Calculated properties

Crystal; Space group; Case; Functional; Remark; Result
α-cristobalite SiO2(101) with 4.9 NH2 per nm²; -; "loss peak (mostly the antisymmetric N-H stretch of weakly hydrogen-bonded NH2 bonded to Si; the lower in wavenumber of 2 such) in the infrared difference spectrum (after less before, reacting groups only, field normal to the surface, 20 cm-1 line width) of the step N-H* + HfCl4 → N-HfCl3* + HCl, 1.6 nm² cell"; r²SCAN+rVV10; "such values missed their lab check in r2SCAN+rVV10; one of several forms of this termination; the product may have lower forms"; harmonic wavenumber 3575 cm-1
IGZO (InGaZnO4); P2/m; Au_i defect, ordered-cation model, at the energy minimum of the migration pathway; DFT-PBEsol; "depends on the cell's size; a rival form or path lies close; not checked against measurements"; "lowest principal value of the elastic dipole (positive if it expands the crystal) (charge +1, Fermi level at the valence band top) 19.1 eV; middle principal value of the elastic dipole (positive if it expands the crystal) (charge +1, Fermi level at the valence band top) 26.8 eV; highest principal value of the elastic dipole (positive if it expands the crystal) (charge +1, Fermi level at the valence band top) 33.6 eV"
hydroxylated (-111)-oriented monoclinic HfO2 surface with 2.3 × 10¹⁴ terminal and 2.3 × 10¹⁴ bridging OH per cm²; -; "band of the bend of OH bonded to two Hf (the lower in wavenumber of 2 such; one mode per cell) at the reacting site before the step O-H* + SiMe2(NMe2)2 → O-SiMe2(NMe2)* + HNMe2, slab model with a cell area of 1.3 nm²"; DFT-PBEsol; such values missed their lab check in r2SCAN+rVV10; harmonic wavenumber 1022 cm-1
initially bare Mo(100), after adsorbing 1.3 S per nm²; -; 0.79 nm² cell; r²SCAN+rVV10; "a rebuilt layer, which a real surface needn't reach; r2SCAN+rVV10's magnetism here may be an artefact"; "mean Bader charge before the modification (surface Mo bonded to 1 S of the added atoms) -0.07 e; mean Bader charge after the modification (surface Mo bonded to 1 S of the added atoms) 0.14 e; mean length of the intact back bonds to Mo before the modification (surface Mo bonded to 1 S of the added atoms) 2.709 Å; mean length of the intact back bonds to Mo after the modification (surface Mo bonded to 1 S of the added atoms) 2.802 Å"
clean ruthenium (0001) surface; -; "reaction HfCp(NMe2)3 → C11H22HfN3* + H* (by C-H scission; HfCp(NMe2)3 = (cyclopentadienyl)tris(dimethylamido)hafnium) at a full inhibitor layer of 1,3-dimethylimidazol-2-ylidene (bound by IMe → C5H7N2* + ½ H2; 3.8 per nm²), less one molecule per cell,, at a gas pressure of 10 Pa, in a 1.57 nm² simulation cell"; transition-state theory on r²SCAN+rVV10; "not checked against measurements; with estimated vibrations"; "Arrhenius activation energy of the reaction from the adsorbed state (250 °C) 1.34 eV; log10 of the prefactor of the reaction from the adsorbed state in s⁻¹ (250 °C) 8.4; log10 of the rate constant of the reaction from the adsorbed state in s⁻¹ (250 °C) -4.5; log10 of the reaction probability per collision (250 °C) -13.6"
c-silicon; -; Hf_i defect, charge +1, spin 3/2, about Td symmetry, nucleus: Si with 4 Si at 2.32 to 2.46 Å and 1 Hf at 2.52 Å, 2.52 Å from the atom with the most spin, mean of 4 alike; DD-PBE0 on HSE06 geometries; the isotropic part lacks core polarization; "isotropic ²⁹Si hyperfine coupling a -10.4 MHz; axial ²⁹Si hyperfine coupling b (A∥ = a + 2b) -0.62 MHz"
singly coordinated O with a dangling bond, bonded to one Si, near the SiO2/Si(001) interface, interface model 2; -; 3.4 Å into the amorphous SiO2 from interface 2, total charge 0, reaction: O-H + H′2 → O-H′ + HH′; hybrid DFT (HSE06); "one path at one site in one model; this method missed its lab check"; "energy of the initial state relative to the neutral passivated site alone and H2 in the gas 0.41 eV; energy of the transition state relative to the neutral passivated site alone and H2 in the gas 3.02 eV; energy of the final state relative to the neutral passivated site alone and H2 in the gas 0.38 eV"